First-principles data

r²SCAN run on amorphous phase of In-Ga-Zn-O with 2:1:1 cation stoichiometry, O atom (bonded to 1 In, 1 Ga and 1 Zn; 2.92 Å from the defect) at interstitial H (charge +1; as a hydroxyl; nearest metals In at 2.6 Å, Ga at 2.6 Å, In at 2.6 Å, Ga at 2.6 Å and In at 2.9 Å) (remark: not checked against measurements; a learned potential made the glass; includes a lasting rearrangement of the glass; without the cell's charged background, about 0.2 eV higher per unit of positive charge; with the core hole its sign may differ) finished: initial-state ΔBE(O 1s) vs. the O mean in the defect-free film = 0.00 eV, initial-state O 1s core-level shift (CLS) from the same atom's binding energy in the pristine structure = -0.13 eV
r²SCAN run on tetragonal (P42/nmc) Hf0.5Zr0.5O2:Mg with Mg at a cation-site fraction of 6.25% and compensating V_O at an O-site fraction of 3.12%, fully relaxed, single Hf15Zr15Mg2O62 SQS (remark: not checked against measurements; the tetragonal cell is distorted, and is tetragonal only on average) finished: ε∞ (mean) = 4.74
ωB97M-V//ωB97X-D3(BJ) run on gaseous SnCl3(OPh), name: trichloro(phenoxo)tin (remark: not checked against measurements) finished: ionisation energy (vertical) = 8.82 eV, adiabatic ionisation potential (AIP) = 8.14 eV, vertical electron affinity EA_v = 1.08 eV, EA (adiabatic) = 2.44 eV, vertical detachment energy of the anion = 3.74 eV
rev-vdW-DF2 run on reaction Al(dmap)I2* → AlI2* + dmap* on Al/Ni-terminated NiAl(110), dmap: 1-dimethylamino-2-propoxide (remark: this method missed its lab check; a bond is so stretched that an adsorbate may be little more than its pieces; the barrier may be far too high, as the path may not begin at the reactant's lowest pose; DFT didn't follow the whole path) finished: activation energy from the adsorbed reactant = 1.04 eV
r2SCAN + Boltzmann transport with a constant mean free path run on B4Cl5La4 (#12), r2SCAN-relaxed structure, b < c < a (remark: this method missed its lab check; may not be converged; so anisotropic that a polycrystal's value can lie far from the mean; numerically unsure, as it hardly conducts in one direction) finished: apparent charge-carrier density from the modulus of the mean Hall constant at 295 K = 0.0384 ×10²² cm⁻³
r²SCAN run on interstitial H at the coincidence interface of Si-terminated CoSi2(111) with N-terminated WC-type TaN(0001), most stable site, one solute atom per 0.86 nm², matched at 7:12 surface cells, rotated by 10.9°, TaN strained by -2.2% and -2.2% (remark: an idealized interface, with no sites tried inside the TaN; a lower structure may exist; the clean interface may be only metastable) finished: nearest N neighbour distance from the H solute = 1.02 Å, Q_Bader(H solute) = 0.33 e, H solute Voronoi volume = 8.3 Å³
ωB97M-V//ωB97X-D3(BJ) run on gaseous Si(OEt), name: ethoxosilicon finished: ΔE_relax (cation, neutral geometry → cation geometry) = -0.54 eV, change in anion energy upon geometry optimization from the neutral structure = -0.11 eV
PBEsol on rescaled r2SCAN geometries run on W (Im-3m), interstitial Br, most stable site, Br next to 5 W, host W displaced off the lattice sites, Br taken from Br2 gas (remark: not checked against measurements; the small cell strains the interstitial, raising its energy) finished: E_sol (no ZPE) = 10.66 eV, solution energy including r2SCAN zero-point energy = 10.71 eV